First-principles data

We ran r2SCAN on substitutional iridium on an tantalum site in a-TaB2 (averaged over the different sites) (remark: not checked against measurements; a learned potential made the glass; some hops differ from the host atom's; sites were chosen for an easy hop of the host's atom) and found that its solute–vacancy binding energy for an adjacent Ta vacancy (positive = attraction) is 0.06 eV and its activation energy offset from tantalum self-diffusion by vacancy hopping (migration energy difference minus vacancy binding energy) is -1.12 eV.
When substitutional sodium on an tantalum site in a-Ru37Ta37N26 (averaged over the different sites) is calculated with r2SCAN (remark: not checked against measurements; a learned potential made the glass; only 2 sites gave a value; sites were chosen for an easy hop of the host's atom), the solute–vacancy binding energy for an adjacent Ta vacancy (positive = attraction) is -0.47 eV.